Calculated properties

DFT-r2SCAN gives a neutral La vacancy defect in LaFeSi3 (I4mm) (simulation box of 25 atoms) (remark: doubtful: the average over energy may be far from the value at the Fermi level itself, and can even change the other way) a density of states within about 0.4 eV of the Fermi level of 0.539 states/eV per atom.
DFT-r2SCAN gives a neutral Te vacancy defect (next to 6 In) in In2GeSTe2 (P3m1) (simulation box of 24 atoms) a density of states within about 0.4 eV of the Fermi level of 0.280 states/eV per atom.
DFT (LDA) predicts that a substitutional Pt impurity at the Co site in PuCo2Si2 (Fmmm) (1 in every 12 substituted) has a density of states within about 0.4 eV of the Fermi level of 1.747 states/eV per atom, a net spin moment of the cell of 0.000 μB and a largest spin moment on one atom of 4.619 μB.
DFT-PBEsol predicts that alpha-Li2IrO3 has a density of states within about 0.4 eV of the Fermi level of 0.247 states/eV per atom.
DFT-r2SCAN predicts that neutral Ag on the Cu site in Sc4Pt2AgCu (R-3m) (simulation box of 32 atoms) has a density of states within about 0.4 eV of the Fermi level of 0.634 states/eV per atom.
DFT-PBEsol gives TiNbSn4 (I4/mcm) a density of states within about 0.4 eV of the Fermi level of 0.683 states/eV per atom.
DFT-HSE06 predicts that PdAgF4 (C2/c) has a density of states within about 0.4 eV of the Fermi level of 0.261 states/eV per atom.
r²SCAN+rVV10 gives neutral Hf on the Ni site in HfNi4Si2 (P4_2/mnm) (simulation box of 28 atoms) a density of states within about 0.4 eV of the Fermi level of 0.654 states/eV per atom.
DFT-PBEsol predicts that a substitutional Ga impurity at the In site in Ni3Au2In2 (R-3m) (doped with 25% gallium) has a density of states within about 0.4 eV of the Fermi level of 0.587 states/eV per atom.
DFT-HSE06 gives Ca2Ag4ZnAl3 (P-4m2) a density of states within about 0.4 eV of the Fermi level of 0.437 states/eV per atom.
rVV10 predicts that Sn3S4Te2 (C2/m) has a density of states within about 0.4 eV of the Fermi level of 0.233 states/eV per atom and a highest zone-centre vibration of the computed cell of 281.1 cm⁻¹.
optB88-vdW predicts that a neutral Pt vacancy defect (site 2 of 2) in SnPt3Se8 (P-3m1) (simulation box of 36 atoms) has a density of states within about 0.4 eV of the Fermi level of 0.336 states/eV per atom.
r²SCAN+SOC predicts that a neutral Si vacancy (site 6 of 7) in Si7C4Ge3 (P1) (28-atom cell) (remark: doubtful: the cell, or its vacuum, may be too small for this result) has a density of states within about 0.4 eV of the Fermi level of 0.179 states/eV per atom.
DFT-PBEsol predicts that a substitutional P impurity at the C site in Cr2C (R-3m) (doped with 8.33% phosphorus) has a density of states within about 0.4 eV of the Fermi level of 0.884 states/eV per atom.
r²SCAN+rVV10+SOC gives Ca3Pt6PdB2 (C2/m) a density of states within about 0.4 eV of the Fermi level of 0.258 states/eV per atom.
HSEsol predicts that a substitutional C impurity at the N site (next to 3 Mo and 3 Zr) in ZrMoN2 (Pnma) (1 in every 16 substituted) has a density of states within about 0.4 eV of the Fermi level of 0.202 states/eV per atom.